First-principles data

free-standing (010) slab of antipolar orthorhombic (Pbca) ZrO2 with 6 cation layers, indexed on a 10.1 × 5.3 × 5.1 Å cell, with 2 × (O replaced by NH) on each face per 51 Å² cell by r2SCAN+rVV10 (remark: not checked against measurements; the bare film is only metastable) → energy change from the bare film (per O replaced by NH, taking up NH3 and giving off H2O, negative if favorable) 0.935 eV
gaseous Al(OH)(Me-amd)2, name: bis(N,N'-dimethylacetamidinato)(hydroxo)aluminium by PBE0-D3(BJ)//ωB97X-D3(BJ) (remark: not checked against measurements) → vertical ionization energy 7.15 eV, adiabatic ionization energy 6.91 eV
monoclinic HfO2, Nb_Hf–Si_Hf complex, net spin 0 μB at charge +1 and 1 μB at charge 0 by DD-r2SCAN (remark: the host also self-traps holes; such values missed their lab check) → emission width at 0 K (hole capture at charge 0) 0.57 eV
β-Ga2O3, Rh_Ga, on the Ga site with 6 O neighbours at a mean 2.00 Å, net spin 2 μB at charge +2 and 1 μB at charge +1 by r²SCAN (remark: one charge would lose its carrier to a band; such values missed their lab check) → emission width at 0 K (electron capture at charge +2) 0.45 eV